| formula | space group | method | remark | highest Γ-point phonon frequency [1/cm] |
|---|---|---|---|---|
| GaFeMnMo | F-43m | PET-OMat-S (machine-learned potential) | without LO-TO splitting | 282 |